Simulation summary

We ran a mean-field microkinetic model on rev-vdW-DF2 (worse than guessing on published processes) on plasma-free ALD of Ru on Ru(0001) with Ru(CH2=CHCH=CH2)(C6H5C2H5) dosed first and H2O second (doses: 10 Pa for 2 s then 100 Pa for 10 s, with 5 s purges, PhEt: ethylbenzene) (remark: this model missed its lab check; the precursor already loosens a ligand as it lands; the model has no sink for the precursor's carbon, so any that stays limits growth; self-limited growth) and found that its net per-cycle Ru growth at 400 °C is 2.3 atoms/nm².
We ran HISS + transition-state theory with r²SCAN prefactors on H_i in a-In-Ga-O (In:Ga = 2:1) (number of atoms: 180, sample index: 5) (remark: a learned potential made the glass; the activation energy is too high, to judge by measurements; the highest saddle's energy is only estimated) and found that its log₁₀(D / cm² s⁻¹) in charge state +1 at 100 °C is -18.3, its log₁₀(D / cm² s⁻¹) in charge state +1 at 200 °C is -14.5, its log₁₀(D / cm² s⁻¹) in charge state +1 at 300 °C is -12.1 and its log₁₀(D / cm² s⁻¹) in charge state +1 at 400 °C is -10.4.
We ran DLPNO-CCSD(T)/CBS//B3LYP-D4 plus ωB97M-V/SMD solvation on the acid hydrolysis reaction [B(OH)2F–F]⁻(aq) + H3O⁺(aq) (B–F cleavage) (3 additional explicit water molecules, 1 M etchant, dissociative pathway) (remark: this method missed its lab check) and found that its activation free energy at 25 °C (largest rise from the reactants or any earlier minimum) is 53.0 kJ/mol and its log10 k (Eyring, per bond, k in s⁻¹, 25 °C, 1 M etchant) is 3.5.
We ran DFT-PBEsol on hexagonal Li5N3Ni3 (space group #189) (remark: not checked against measurements) and found that its total EPC strength λ is 0.0906, its transport e-ph coupling strength in the a direction, λtr,a is 0.0960, its c-axis transport electron–phonon coupling constant is 0.0839 and its ω_log is 29.4 meV.
We ran optB88-vdW//rev-vdW-DF2 on Co(iPr-amd) adsorbed on Si-terminated CoSi2(111) (iPr-amd: N,N'-diisopropylacetamidinate) (remark: the same calculation in rev-vdW-DF2 missed its lab check) and found that its formation energy relative to Co(s), CH4(g), NH3(g) and H2(g) is 4.48 eV.
When an In atom (bonded to 5 O; to 6 O without the defect; 2.62 Å from the defect) at interstitial H (charge +1; as a hydroxyl; nearest metals Ga at 2.5 Å, In at 2.6 Å, In at 2.7 Å, In at 2.9 Å and Ga at 2.9 Å) in a-InGaZnO4 is calculated with DFT-r2SCAN (remark: such values missed their lab check, which had only other elements; a learned potential made the glass; includes a lasting rearrangement of the glass), the ¹¹⁵In C_Q is 344 MHz and the asymmetry parameter of the nuclear quadrupole interaction is 0.58.
When hydrolysis of the In–N bond in the InN cluster model In(OH)2(H2O)-NHIn(OH)2(H2O) by H2O in aqueous solution (+3 explicit H2O, pure H2O, hydrolysis) is calculated with LC-ωPBE-D3(BJ)/SMD//B3LYP-D4 (remark: this method missed its lab check; includes the metal's uptake of water; the metal may hold too few waters; forms with a further bridge, which can be much lower, were left out), the free energy of the pre-reaction complex with respect to the isolated reactants at 25 °C is -28.7 kJ/mol, the Gibbs free energy of activation for In–N bond cleavage at 25 °C relative to the separated reactants is 32.5 kJ/mol and the relative Gibbs energy of the post-reaction complex (25 °C, separated reactants as zero) is -27.5 kJ/mol.
When NH2O⁻-induced splitting of Si(GeH3)(OH)2-GeH3 (SiGe model cluster) at its Si–Ge bond under aqueous conditions (microsolvated by 3 extra waters, 1 mol/L etchant, associative route) is calculated with ωB97M-V/SMD//B3LYP-D4 (remark: this method missed its lab check), the free energy of the pre-reaction complex with respect to the isolated reactants at 25 °C is -27.2 kJ/mol, the free energy of TS1 (Si–O formation with H transfer) relative to the isolated reactants at 25 °C is 10.8 kJ/mol, the ΔG(INT1, adduct) at 25 °C relative to separated reactants is -17.6 kJ/mol, the free energy of the second transition state (Si–Ge bond breaking) relative to the isolated reactants at 25 °C is -11.6 kJ/mol, the relative Gibbs energy ΔG of INT2 (bond cleaved, incoming group bound to the central atom, 25 °C, separated reactants as zero) is -41.4 kJ/mol and the free energy of the third activated complex (H transfer) relative to the sum of the individual reactant free energies at 25 °C is -27.6 kJ/mol.
We ran transition-state theory on optB88-vdW//r²SCAN+rVV10 on butanal adsorbed on bare W(110) surface (surface cell area 1.13 nm², p = 10 Pa) (remark: not checked against measurements) and found that its log10 θeq of the intact molecule at 250 °C, neglecting reactions is 0.0.
When the gas-phase dissociative electron attachment e⁻ + AlMe(OMe)2 → Al(OMe)2 + CH3⁻ is calculated with r²SCAN-D4//ωB97X-D3(BJ) (remark: not checked against measurements), the thermochemical threshold Eth(0 K) is 3.44 eV.
When dicobalt hexacarbonyl tert-butylacetylene adsorbed on β-Si3N4(0001) with 6.0 NH2 and 6.0 NH per nm² (molecular adsorption, coverage 0.67 nm⁻²) is calculated with ωB97M-V//r²SCAN+rVV10 (remark: not checked against measurements), the E_ads (negative for stable adsorption) is -0.92 eV.
When the gas-phase reaction GeMe3(NMe2) → GeMe3 + NMe2 is calculated with a collision-limit estimate on CCSD(T)//PBE0-D3(BJ) (remark: not checked against measurements), the common logarithm of an upper bound on the high-pressure-limit rate constant in s⁻¹ at 200 °C is -16.3, the common logarithm of an upper bound on the high-pressure-limit rate constant in s⁻¹ at 300 °C is -10.1 and the common logarithm of an upper bound on the high-pressure-limit rate constant in s⁻¹ at 400 °C is -5.7.
We ran r²SCAN + spin-orbit coupling + Boltzmann transport with a constant mean free path on hexagonal B2LuOs3 (space group #191) (cell and coordinates from the r²SCAN meta-GGA) (remark: the same calculation in r2SCAN missed its lab check; the mean Hall coefficient's sign depends on the scattering that is assumed) and found that its nH(295 K) from the magnitude of the mean Hall coefficient is 6.72 ×10²² cm⁻³ and its Hall mobility per nm of mean free path at 295 K is 0.619 cm² V⁻¹ s⁻¹.
When the clean Al(110) surface after uptake of 8.9 F atoms/nm² (lateral cell area of 0.90 nm²) is calculated with r²SCAN+rVV10 (remark: a rebuilt layer, which a real surface needn't reach; this method missed its lab check on level shifts), the WF is 5.53 eV and the Δφ vs. the unmodified surface is 1.36 eV.
We ran rev-vdW-DF2//r²SCAN+rVV10 on Ta(NtBu)(NEtMe)3 adsorbed on hydroxylated α-Al2O3(0001), with 15.3 bridging OH per nm² (molecular adsorption, coverage 0.73 nm⁻²) (remark: not checked against measurements) and found that its E_ads (negative for stable adsorption) is -0.97 eV.
We ran PBE0-D3(BJ)/SMD//B3LYP-D4 with no outer waters on the aqueous conversion of [Sb(SO4)(OH)(H2O)2] (seesaw, singlet, ligand bound by 1 sulfuryl O) to [Sb(SO4)(OH)(H2O)] (seesaw, singlet, ligand bound by 2 sulfuryl O) (balanced by liquid water; ligand, in any protonation state: sulfate) (remark: not checked against measurements) and found that its change in standard Gibbs free energy at 25 °C is -1.8 kJ/mol.
We ran HSE06 (relaxed in HSE06) + transition-state theory with r²SCAN prefactors on O-site vacancy in amorphous quaternary In–Ga–Zn–O, In:Ga:Zn = 1:2:1 (number of atoms: 171, sample index: 1) (remark: a learned potential made the glass; not checked against measurements) and found that its common logarithm of the defect's effective diffusion coefficient in cm² s⁻¹, 100 °C, EF = EC, trapping at charge 0 included is -21.7, its common logarithm of the defect's effective diffusion coefficient in cm² s⁻¹, 200 °C, EF = EC, trapping at charge 0 included is -17.2, its common logarithm of the defect's effective diffusion coefficient in cm² s⁻¹, 300 °C, EF = EC, trapping at charge 0 included is -14.3 and its common logarithm of the defect's effective diffusion coefficient in cm² s⁻¹, 400 °C, EF = EC, trapping at charge 0 included is -12.2.
We ran r²SCAN+rVV10 on MoOCl4 adsorbed on amorphous Si2N2O with 1.7 NH2, 3.4 OH and 3.4 NH per nm² (1.18 nm² cell) (remark: not checked against measurements; one patch of a glass that a learned potential made; the slab has a lower form) and found that its ΔE_ads for the molecularly adsorbed state (negative = stable) is -1.14 eV.
We ran DFT-r2SCAN on one H atom captured by and sitting in an O vacancy of amorphous Ga2O3 (defect charge state 0, H environment: 3 bonded Ga (1.69, 1.93, 2.06 Å), nearest O (2.42 Å)) (remark: a learned potential made the glass) and found that its Bader atomic charge of H is -0.44 e.
When the second transition state in the aqueous cleavage of the Si-O bond of SiH2(OSiH3)-OSiH3 (a cluster model of hydrogen silsesquioxane) by H3PO4 (3 further explicit waters, etchant at 1 mol/L, associative path; at this point: H transfer) is calculated with B3LYP-D4/C-PCM, the Si(central)–O(leaving) bond length is 1.919 angstrom and the magnitude of the imaginary wavenumber is 511 1/cm.
We ran B2GP-PLYP-D3(BJ)//ωB97X-D3(BJ) on the gas-phase dissociative ionization e⁻ + AlCl2(OMe) → AlCl2 + OCH3⁺ (rearranged) + 2 e⁻ (remark: not checked against measurements) and found that its thermochemical threshold Eth(0 K) is 12.02 eV.
When the aqueous cleavage of the Zn-O bond of Zn(OH)(H2O)2-OZn(OH)(H2O)2 (a cluster model of an oxide of In, Ga, Zn or Sn, such as IGZO or ITO) by Cl⁻ (3 additional explicit H₂O, etchant at 1 mol L⁻¹, path starting with binding of the new group at the metal center) is calculated with B3LYP-D4/C-PCM (remark: this method missed its lab check; the metal has fewer neighbors than in many solids, so may react far more easily than its film; the metal may hold too few waters; ωB97M-V's barriers on metals are below measured ones; forms with a further bridge, which can be much lower, were left out), the ΔG at 25 °C from the lower to the upper of the two points defining the ωB97M-V barrier is 44.9 kJ/mol.
When the Al vacancy on Al-terminated CsCl-type RhAl(210) (ideal cut, lowest-energy termination) is calculated with PBEsol + transition-state theory with r²SCAN vibrations (remark: the same calculation in r2SCAN missed its lab check on pure metals' adatoms), the decimal logarithm of the defect diffusivity in cm²/s for surface migration across [001] at 300 °C is -20.4, the log₁₀ δD (surface mass transport, cm³/s, 100 °C, across [001], stoichiometric) is -44.1, the log₁₀ δD (surface mass transport, cm³/s, 300 °C, across [001], stoichiometric) is -31.6 and the log₁₀ δD (surface mass transport, cm³/s, 400 °C, across [001], stoichiometric) is -28.2.
We ran rev-vdW-DF2//r²SCAN+rVV10 on adsorption structure of BCl3 on bare, non-hydroxylated m-HfO2(-111) (molecular adsorption, coverage 0.76 nm⁻²) (remark: not checked against measurements) and found that its E_ads (negative for stable adsorption) is -2.57 eV.
When Si2H6 on Si-terminated TaSi2(10-12) is calculated with rev-vdW-DF2 (remark: an adsorbate has partly split), the ΔZPE_ads is 0 eV, the net atoms-in-molecules (AIM) charge of the adsorbate is -0.81 e, the change in work function due to adsorption of one adsorbate per 1.53 nm² is -0.23 eV and the wavenumber of the stiffest harmonic adsorbate mode is 2120 1/cm.
We ran rev-vdW-DF2 on the surface reaction Al(CH3)2ClI* + TiI3* → Ti(CH3)I3* + Al(CH3)ClI* on the Al-terminated γ-TiAl(110) surface (remark: this method puts whole depositions too far uphill) and found that its reaction energy relative to isolated adsorbed species, without coadsorbate interactions is -0.40 eV.
We ran HSE06-D3(BJ)//r²SCAN+rVV10 on the reaction Ru(CO)3(tmm·H)* + H2 → RuH(CO)3(tmm·H)* + H* (with that H on an atom that held the fragment, and then RuC7H8O3 leaves to the gas) on a-TiO2 (4.1 OH/nm²) after the reaction O-H* + Ru(tmm)(CO)3 → O-Ru(CO)3(tmm·H)* (lateral cell area: 1.46 nm²) (remark: not checked against measurements; one patch of a glass that a learned potential made) and found that its reaction energy to the adsorbed products, relative to the separated reactants is -0.56 eV, its reaction energy from the separated reactants to the separated products is 0.52 eV and its desorption energy of the gaseous by-product is 1.08 eV.
When O-deficient site (V_O) with added N close to the a-SiO2/a-InGaZnO4 interface (a-InGaZnO4 side of interface 1, d = 6.4 Å) is calculated with TASK (remark: one site in one model; shallow levels aren't counted; includes a wider rearrangement of the stack), the preferred charge state for a Fermi level at the valence band top of amorphous InGaZnO4 is 4 e and the q at EF = E_CBM of amorphous InGaZnO4 is -1 e.
When the reaction cyclo[C(CH2CH3)(O)CHCHCHCH]* + O* → cyclo[C(CH2CH3)(O)CHCCHCH]* + OH* on Rh(211) is calculated with harmonic transition-state theory on optB88-vdW//rev-vdW-DF2 (remark: the same calculation in rev-vdW-DF2 missed its lab check on barriers), the log10 of the backward rate constant in site⁻¹ s⁻¹ at 300 °C and unit coverages is 6.4.
When a free-standing (110) film of 3 cation layers cut from cubic (Fm-3m) ZrO2 (bare, held to its symmetry) is calculated with PBEsol on r²SCAN+rVV10 geometries (remark: not checked against measurements; keeps its phase only while its symmetry is held), the surface energy per unit area (mean of both faces) is 1.74 J/m2, the excess energy over the monoclinic bulk crystal (space group P21/c) is 1464.3 meV per cation and the abs. face-to-face vacuum-level offset is 0.00 eV.
We ran HSE06 ΔSCF on r²SCAN+rVV10 geometries on a C atom (in a molecule with no bond to the surface; bonded to 3 H and C; one of 3 alike) of intact adsorbed dicobalt hexacarbonyl tert-butylacetylene on amorphous SiO2 with 4.1 Si-CH3 per nm² (coverage 0.69 per nm²) (remark: its lab check passed, but had no case like this; one small patch, and a learned potential made the glass) and found that its C 1s core-electron binding energy (CEBE) from the adsorbate-free substrate's vacuum level on a scale anchored to one measured line is 289.38 eV.
When Al(N(CH3)2)2(acac)* → Al(N(CH3)2)2* + acac* on the Al/Sc-terminated Al3Sc(111) surface (acac: acetylacetonate) is calculated with optB88-vdW//rev-vdW-DF2 (remark: this method puts whole depositions too far uphill), the reaction energy relative to isolated adsorbed species, without coadsorbate interactions is 0.03 eV.